DFT results

Calculations on a substitutional C impurity at the Al site (CAl) in alpha-aluminum(III) oxide (charge 0, spin 1/2, about C3 symmetry, nucleus: Al with 6 O at 1.76 to 2.19 Å, 2.95 Å from the atom with the most spin, mean of 3 alike) with DD-PBE0 on HSE06 geometries (remark: the isotropic part lacks core polarization) yield a ²⁷Al Fermi contact coupling A<sub>iso</sub> of 7.85 MHz and a ²⁷Al anisotropic hyperfine constant b (A∥ = a + 2b) of 1.19 MHz.